Calculated properties

compound	symmetry	case	functional	formation energy [eV per atom]
orthorhombic ordered BaGa₃Si₀.₅Ge₀.₅	Amm2	(1+1) SL	DFT-r2SCAN	-0.44